{"compound": "TaCo", "space_group": "Pmma", "method": "DFT-HSE06", "volume [A^3/atom]": 14}
{"compound": "Cr4NiGaC2", "space_group": "P-6m2", "method": "DFT-PBEsol", "density of states N(E) averaged over approximately E_F ± 0.2 eV [states/eV per atom]": 1.016}
{"compound": "Fe2Pd3Ni", "space_group": "C2/m", "method": "MACE-MPA-0 (machine-learned potential)", "formation energy [eV per atom]": -0.1}
{"compound": "Mn2Pd3Ni", "space_group": "C2/m", "method": "r2SCAN+SOC", "magnetization M [μ_B/atom]": 1.6}
{"compound": "La2CrRu3P4", "space_group": "P-4m2", "method": "DFT-HSE06", "remark": "doubtful", "density of states N(E) averaged over approximately E_F ± 0.2 eV [states/eV per atom]": 0.346, "spin polarisation near the Fermi level [%]": 2.69, "largest on-site spin moment [Bohr magnetons]": 3.493}
{"compound": "ScV2", "space_group": "P6/mmm", "method": "DFT-HSE06", "density of states N(E) averaged over approximately E_F ± 0.2 eV [states/eV per atom]": 0.548, "mean Fermi speed [10⁵ m/s]": 4.386}
{"compound": "Ta3Nb3In2", "space_group": "I4mm", "method": "DFT-HSE06", "formation energy [eV per atom]": -0.1}
{"compound": "Ca4HgPb2", "space_group": "R-3m", "method": "DFT-PBEsol", "bulk modulus B_0 [GPa]": 34}